crystal	system	theory	shortest distance from the molecule's Cl to the surface's Ti [Å]	vertical distance of the precursor's W above the undisturbed layer's highest heavy atom [Å]	Q_Bader(adsorbate) [e]
bare TiN(100)	WCl5 adsorbed on a full inhibitor layer of bis(dimethylamino)dimethylsilane (bound by SiMe2(NMe2)2 → SiC4H12N* + C2H6N*; 1.1 per nm²), 1.78 nm² cell	r²SCAN+rVV10	2.54	1.2	-1.37